Simulation summary

Compound  Symmetry  System  Theory  Remark  Result
alpha-quartz SiO2  P3221  Mg on Si's site next to Sn on Si's site, charge -2, atom: O with 1 Sn at 1.87 Å and 1 Mg at 1.93 Å, 1.9 Å from the defect  PBEsol ΔSCF on r²SCAN geometries  such values missed their lab check  ΔE_B(O 1s) relative to the perfect crystal -4.26 eV
low-density a-InGaZnO₄ (ρ = 4.75 g/cm³)  -  O atom (neighbours In at 2.09 Å (which has 5 O), In at 2.14 Å (5 O), In at 2.22 Å (5 O), In at 2.32 Å (5 O); 2.66 Å from the defect) at an O vacancy (charge +2; the missing O was bonded to 3 In; nearest metals In at 2.3 Å, In at 2.5 Å, In at 2.7 Å, Ga at 3.2 Å and Ga at 3.6 Å)  LAK ΔSCF on r²SCAN geometries  not checked against measurements; a learned potential made the glass; without the cell's charged background, about 0.2 eV higher per unit of positive charge  O 1s chemical shift in binding energy, referenced to the average of all O sites in the defect-free film 0.56 eV
monoclinic gallium(III) oxide  -  N_O–Hᵢ complex, charge 0, on the O site with 3 Ga at 1.84 to 1.94 Å, atom: O with 3 Ga at 1.86 to 1.98 Å, 1.7 Å from the defect  r²SCAN ΔSCF  such values missed their lab check  ΔE_B(O 1s) relative to the same site in the perfect lattice 0.20 eV; ΔE_B(O 1s) relative to the perfect-crystal O site average 0.33 eV; initial-state contribution to the O 1s core-level shift relative to the same site in the perfect crystal 0.30 eV; screening contribution to the O 1s binding-energy shift with respect to the corresponding site in the pristine crystal -0.10 eV
monoclinic hafnia  -  Ti_Hf–V_O complex, charge +2, on the O site with 3 Hf at 2.04 to 2.14 Å, atom: O with 1 Ti at 1.90 Å and 2 Hf at 2.18 to 2.19 Å, 1.9 Å from the defect  r²SCAN ΔSCF  such values missed their lab check  ΔE_B(O 1s) relative to the same site in the perfect lattice 0.51 eV; ΔE_B(O 1s) relative to the perfect-crystal O site average 0.27 eV; initial-state contribution to the O 1s core-level shift relative to the same site in the perfect crystal 0.89 eV; screening contribution to the O 1s binding-energy shift with respect to the corresponding site in the pristine crystal -0.38 eV
In₂O₃ in the amorphous phase  -  O atom (of a hydroxyl; neighbours In at 2.21 Å (which has 5 O), In at 2.22 Å (5 O), In at 2.28 Å (5 O); H at 0.972 Å; 0.97 Å from the defect) at an O vacancy holding two H (charge +2; as one H on metal and a hydroxyl; the missing O was bonded to 4 In; nearest metals In at 2.1 Å, In at 2.5 Å, In at 2.8 Å, In at 2.9 Å and In at 3.5 Å)  HSE06 ΔSCF on r²SCAN geometries  a learned potential made the glass; without the cell's charged background, about 0.2 eV higher per unit of positive charge  O 1s chemical shift in binding energy, referenced to the average of all O sites in the defect-free film 2.68 eV
amorphous oxide with a metal composition of In:Ga:Zn = 4:2:3  -  O atom (neighbours Zn at 1.90 Å (which has 4 O), Zn at 1.95 Å (4 O), In at 2.20 Å (5 O), In at 2.32 Å (6 O); 2.52 Å from the defect) at an O vacancy holding one H (charge -1; as H on metal; the missing O was bonded to 1 In, 1 Ga and 2 Zn; nearest metals In at 1.4 Å, In at 2.1 Å, In at 2.1 Å, Zn at 3.0 Å and Ga at 3.4 Å)  LAK ΔSCF on r²SCAN geometries  not checked against measurements; a learned potential made the glass; metals trap two of the electrons, and in HSE06 such forms are almost never as stable as charge +1; without the cell's charged background, about 0.2 eV higher per unit of positive charge  O 1s chemical shift in binding energy, referenced to the average of all O sites in the defect-free film -0.70 eV
amorphous oxide with a metal composition of In:Ga:Zn = 1:1:2  -  O atom (neighbours Zn at 1.95 Å (which has 4 O), Zn at 2.02 Å (4 O), In at 2.10 Å (6 O), In at 2.19 Å (4 O); 3.03 Å from the defect) at interstitial H (charge -1; as H on metal; nearest metals Zn at 1.7 Å, In at 1.9 Å, Zn at 2.7 Å, Ga at 2.9 Å and Zn at 3.4 Å)  LAK ΔSCF on r²SCAN geometries  not checked against measurements; a learned potential made the glass; usually not the lowest form at this charge; includes a lasting rearrangement of the glass; without the cell's charged background, about 0.2 eV higher per unit of positive charge  O 1s chemical shift in binding energy, referenced to the average of all O sites in the defect-free film -0.34 eV
a-Al₂O₃/a-InGa₃Zn₂O₈ stack  -  O atom (bonded to 3 Al at 1.74 to 1.89 Å; 2.5 Å from the defect's centre; 5.1 Å into the amorphous Al2O3 from the interface) at an O vacancy (charge 0; 5.2 Å into the amorphous Al2O3 from the interface) in a stack  r²SCAN ΔSCF on HSE06 geometries  atoms' shifts narrowly missed their lab check; one small model of the interface; includes this model's interface dipole  O 1s core-level shift with respect to the mean binding energy in the interior of a-InGa₃Zn₂O₈ without the defect -0.53 eV
rutile germania  -  As_Ge–V_Ge complex, charge -3, atom: O with 2 Ge at 1.75 to 1.76 Å, 2.0 Å from the defect  HSE06 ΔSCF on r²SCAN geometries  such values missed their lab check  ΔE_B(O 1s) relative to the perfect crystal -2.69 eV
a-Al₂O₃/a-SiO₂ stack  -  O atom (bonded to 1 Si at 1.59 Å and 1 Al at 1.71 Å with an angle of 119°; 2.7 Å from the defect's centre; 0.4 Å into the amorphous SiO2 from the interface) at an O vacancy (charge +2; 1.2 Å into the amorphous Al2O3 from the interface) in a stack  r²SCAN ΔSCF on HSE06 geometries  atoms' shifts narrowly missed their lab check; one small model of the interface; includes a wider rearrangement of the stack; includes this model's interface dipole  O 1s core-level shift with respect to the mean binding energy in the interior of a-Al₂O₃ without the defect 0.72 eV
amorphous oxide with a metal composition of In:Ga:Zn = 5:1:3  -  O atom (neighbours Zn at 1.84 Å (which has 3 O), Zn at 2.01 Å (5 O), In at 2.18 Å (6 O), In at 2.22 Å (6 O); 3.13 Å from the defect) at an O vacancy (charge +2; the missing O was bonded to 1 Ga and 2 Zn; nearest metals Zn at 2.4 Å, Zn at 2.5 Å, Ga at 2.7 Å, In at 2.9 Å and Ga at 3.4 Å)  LAK ΔSCF on r²SCAN geometries  not checked against measurements; a learned potential made the glass; without the cell's charged background, about 0.2 eV higher per unit of positive charge  O 1s chemical shift in binding energy, referenced to the average of all O sites in the defect-free film 0.24 eV
SiO2 on Ge(001)  -  O atom (bonded to 2 Ge at 1.76 Å with an angle of 137°; 0.4 Å into the Ge from the interface) in a stack  r²SCAN ΔSCF on HSE06 geometries  atoms' shifts narrowly missed their lab check; one small model of the interface; includes this model's interface dipole  E_B − ⟨E_B⟩ for O 1s (average taken inside the amorphous SiO₂) -2.03 eV
monoclinic HfO2(010) between W(110) electrodes with 5.6 more O per nm²  -  O atom (bonded to 1 Hf at 2.11 Å and 3 W at 2.12 to 2.18 Å; 2.8 Å from the defect's centre; 1.2 Å outside the electrode's outer plane) at a W vacancy (in the electrode's outer plane) in a stack  LAK ΔSCF on r²SCAN geometries  atoms' shifts narrowly missed their lab check; one small model of the interface; the shift's zero is unsure by a few tenths of an eV  BE(O 1s) − mean BE(O 1s in defect-free monoclinic HfO₂(010), 3–5.5 Å from the metal) 0.75 eV
clean Si(100)-p(2×2) with buckled dimers  -  O atom (bonded to C) of intact adsorbed CO, coverage 0.85 × 10¹⁴ cm⁻²  PBEsol ΔSCF on r²SCAN+rVV10 geometries  not checked against measurements; less sure, as electrons probably drifted into a level that the hole pulls down  O 1s core-level shift with respect to C-bound O in gaseous CO -4.37 eV
amorphous In-Ga-Zn oxide (In:Ga:Zn = 5:1:6)  -  O atom (neighbours Ga at 1.85 Å (which has 4 O), Zn at 2.03 Å (4 O), In at 2.13 Å (5 O); 3.26 Å from the defect) at an O vacancy (charge +2; the missing O was bonded to 3 In; nearest metals In at 2.3 Å, In at 2.5 Å, In at 3.0 Å, In at 3.2 Å and In at 3.3 Å)  r²SCAN ΔSCF  not checked against measurements; a learned potential made the glass; includes a lasting rearrangement of the glass; without the cell's charged background, about 0.2 eV higher per unit of positive charge  O 1s chemical shift in binding energy, referenced to the average of all O sites in the defect-free film -0.05 eV
sinoite (disilicon dinitride oxide)  -  Ge_Si, charge 0, atom: O with 1 Si at 1.62 Å and 1 Ge at 1.75 Å, 1.8 Å from the defect  HSE06 ΔSCF on r²SCAN geometries  such values missed their lab check  ΔE_B(O 1s) relative to the perfect crystal -0.33 eV
a-HfO₂/a-SiO₂ stack  -  O atom (bonded to 4 Hf at 2.07 to 2.31 Å; 5.6 Å into the amorphous HfO2 from the interface) in a stack  PBEsol ΔSCF on HSE06 geometries  atoms' shifts narrowly missed their lab check; one small model of the interface  E_B − ⟨E_B⟩ for O 1s (average taken inside the amorphous HfO₂) -0.04 eV; initial-state O 1s core-level shift with respect to the average line position inside the a-HfO₂ 0.02 eV; final-state part of the O 1s CLS (vs. a-HfO₂ interior mean) -0.06 eV
amorphous In-Ga mixed oxide with a molar In-to-Ga ratio of 2:1  -  random atom, in the absence of defects  LAK ΔSCF on r²SCAN geometries  not checked against measurements; a learned potential made the glass  mean O 1s binding-energy shift of the 3 sites coordinated by 2 In and 1 Ga, referenced to the mean for O in the defect-free film -0.31 eV; mean O 1s binding-energy shift of the 6 sites coordinated by 2 In and 2 Ga, referenced to the mean for O in the defect-free film 0.61 eV; O 1s ⟨ΔE_b⟩ over the 3 sites with bonds to 4 In (zero at the mean O binding energy of the film without defects) -0.37 eV
atomistic model 2 of SiO₂ on the (001) surface of silicon  -  O atom (bonded to 2 Si at 1.59 to 1.60 Å with an angle of 168°; 1.5 Å from the defect's centre; 0.3 Å into the amorphous SiO2 from the interface) at a regular Si-Si bond with added H and Cl (charge 0; 1.0 Å into the Si from the interface) in a stack  r²SCAN ΔSCF on HSE06 geometries  atoms' shifts narrowly missed their lab check; one small model of the interface  O 1s chemical shift relative to the same atom in the absence of the defect 0.43 eV
a-La₂O₃/a-SiO₂ stack  -  O atom (bonded to 5 La at 2.35 to 2.96 Å; 4.4 Å into the amorphous La2O3 from the interface) in a stack  HSE06 ΔSCF  atoms' shifts narrowly missed their lab check; one small model of the interface  E_B − ⟨E_B⟩ for O 1s (average taken inside the amorphous La₂O₃) 0.18 eV
Ru(0001), with a quarter layer of O in hcp hollows (2×2)  -  O atom (bonded to H and C, and to Ru of the surface; donating an H bond to O) of intact adsorbed iPrOH, coverage 0.99 per nm²  RPBE ΔSCF on r²SCAN+rVV10 geometries  not checked against measurements  core-level O 1s binding-energy shift (relative to O bonded to H and C in gaseous iPrOH, after adding the adsorbate-free surface's work function) -0.48 eV
amorphous In-Zn mixed oxide with a molar In-to-Zn ratio of 1:2  -  O atom (neighbours In at 2.09 Å (which has 5 O), In at 2.10 Å (6 O), Zn at 2.15 Å (5 O), Zn at 2.15 Å (4 O); 2.5 Å from the defect) at interstitial H (charge -1; as H on metal; nearest metals Zn at 1.7 Å, Zn at 1.7 Å, Zn at 1.8 Å, Zn at 2.8 Å and In at 3.2 Å)  r²SCAN ΔSCF  not checked against measurements; a learned potential made the glass; it may ionize in a larger cell; usually not the lowest form at this charge; without the cell's charged background, about 0.2 eV higher per unit of positive charge  O 1s chemical shift in binding energy, referenced to the average of all O sites in the defect-free film -0.49 eV
amorphous In-Ga-Zn oxide (In:Ga:Zn = 3:1:2)  -  O atom (neighbours Zn at 2.02 Å (which has 4 O), Zn at 2.02 Å (4 O), In at 2.08 Å (5 O), In at 2.10 Å (5 O); 2.67 Å from the defect) at an O vacancy (charge +2; the missing O was bonded to 4 In; nearest metals In at 2.0 Å, In at 2.3 Å, In at 2.4 Å, In at 2.4 Å and Ga at 3.3 Å)  r²SCAN ΔSCF  not checked against measurements; a learned potential made the glass; includes a lasting rearrangement of the glass; without the cell's charged background, about 0.2 eV higher per unit of positive charge  O 1s chemical shift in binding energy, referenced to the average of all O sites in the defect-free film 0.82 eV
a-HfO₂/a-SiO₂ between TiN(001) electrodes with 1.7 extra O atoms per nm²  -  O atom (bonded to 1 Si at 1.65 Å and 2 Hf at 2.12 to 2.35 Å; bonded to the added Si; 4.4 Å into the amorphous HfO2 from the electrode's outer plane) at Si on Hf's site (3.4 Å into the amorphous HfO2 from the electrode's outer plane) in a stack  r²SCAN ΔSCF  atoms' shifts narrowly missed their lab check; one small model of the interface; includes a wider rearrangement of the stack; the shift's zero is unsure by a few tenths of an eV  shift in the oxygen 1s core-electron binding energy from its mean between 3 and 5.5 Å from the metal in defect-free amorphous HfO₂ 0.52 eV
amorphous oxide with a metal composition of In:Ga:Zn = 3:2:1  -  O atom (of those within 4 Å) whose 1s level changes most at an O vacancy (charge 0)  r²SCAN ΔSCF  not checked against measurements; a learned potential made the glass; some sites may ionize in a larger cell; some sites aren't minima in HSE06  mean shift in O 1s core-electron binding energy (ΔCEBE) across 8 sites, measured from the oxygen average in the defect-free film -0.17 eV; lowest O 1s core-level shift among 8 sites, relative to the mean O 1s binding energy of the defect-free film -1.23 eV; O 1s BE shift vs. the defect-free film's O mean (highest of 8 sites) 0.82 eV; 1σ spread of the O 1s core-level binding-energy shift over 8 sites 0.61 eV
non-crystalline HfO₂ confined between the (001) faces of two TiN electrodes  -  O atom (bonded to 3 Hf at 2.15 to 2.21 Å and 1 Ti at 2.21 Å; 2.2 Å into the amorphous HfO2 from the electrode's outer plane) in a stack  PBEsol ΔSCF on r²SCAN geometries  atoms' shifts narrowly missed their lab check; one small model of the interface; the stack has a lower, rebuilt form; the shift's zero is unsure by a few tenths of an eV  ΔE_B(O 1s) relative to the a-HfO₂ average taken 3–5.5 Å from the metal electrode 0.13 eV; initial-state O 1s binding-energy shift, referenced to the average in the a-HfO₂ at 3–5.5 Å from the metal 0.38 eV; ΔBE(O 1s) from final-state screening (vs. a-HfO₂ average at 3–5.5 Å from the metal) -0.25 eV
clean Mo(110) surface  -  O atom (bonded to H and C, and to 2 Mo of the surface) of intact adsorbed hexafluoroacetylacetone (enol), coverage 0.89 × 10¹⁴ cm⁻²  PBEsol ΔSCF on r²SCAN+rVV10 geometries  not checked against measurements  core-level O 1s binding-energy shift (relative to O bonded to H and C in gaseous Hhfac, after adding the adsorbate-free surface's work function) -1.74 eV
amorphous In-Zn oxide (In:Zn = 5:1)  -  O atom (neighbours In at 2.07 Å (which has 6 O), In at 2.07 Å (5 O), In at 2.11 Å (6 O)), defect-free, quenched sample 1  LAK ΔSCF on r²SCAN geometries  not checked against measurements; a learned potential made the glass  O 1s chemical shift in binding energy, referenced to the average of all O sites in the defect-free film -0.36 eV
Al₂O₃-on-Al₀.₂₅Ga₀.₇₅N heterostructure with (0001) substrate orientation  -  O atom (bonded to 2 Al at 1.69 to 1.74 Å with an angle of 130°; 3.0 Å from the defect's centre; 1.2 Å into the amorphous Al2O3 from the interface at the N face (000-1) of Al0.25Ga0.75N) at an O vacancy (charge +2; 3.9 Å into the amorphous Al2O3 from the interface at the N face (000-1) of Al0.25Ga0.75N) in a stack  PBEsol ΔSCF on HSE06 geometries  atoms' shifts narrowly missed their lab check; one small model of the interface; the glass has partly ordered; includes a wider rearrangement of the stack; atoms move off their sites  O 1s core-level shift with respect to the mean binding energy in the interior of a-Al₂O₃ without the defect -0.71 eV; initial-state part of ΔE_B(O 1s) w.r.t. the mean E_B of interior sites in amorphous Al₂O₃ with the defect absent -0.44 eV; total minus initial-state O 1s BE shift, both measured from the mean line inside the amorphous Al₂O₃ with the defect absent -0.27 eV
clean m-ZrO₂(1̄11)  -  O atom (bonded to C, and to Zr of the surface; accepting an H bond from O) of intact adsorbed acetylacetone (enol), coverage 0.75 × 10¹⁴ cm⁻²  PBEsol ΔSCF on r²SCAN+rVV10 geometries  not checked against measurements; at best metastable, as a reacted form is lower  O 1s core-level shift vs. C-bonded O in gaseous Hacac -1.24 eV
amorphous oxide with a metal composition of In:Ga:Zn = 10:1:1  -  O atom (neighbours In at 2.11 Å (which has 5 O), In at 2.25 Å (6 O), In at 2.25 Å (5 O), In at 2.30 Å (5 O)), pristine, quenched model 4  LAK ΔSCF on r²SCAN geometries  not checked against measurements; a learned potential made the glass  O 1s chemical shift in binding energy, referenced to the average of all O sites in the defect-free film 0.32 eV
amorphous oxide with a metal composition of In:Ga:Zn = 1:3:6  -  O atom (neighbours Ga at 1.82 Å (which has 4 O), Zn at 1.95 Å (4 O), Zn at 1.99 Å (4 O); 2.77 Å from the defect) at an O vacancy (charge +2; the missing O was bonded to 1 In, 2 Ga and 1 Zn; nearest metals Zn at 2.3 Å, In at 2.6 Å, Ga at 2.8 Å, Ga at 2.9 Å and Ga at 3.1 Å)  LAK ΔSCF on r²SCAN geometries  not checked against measurements; a learned potential made the glass; without the cell's charged background, about 0.2 eV higher per unit of positive charge  O 1s chemical shift in binding energy, referenced to the average of all O sites in the defect-free film 0.17 eV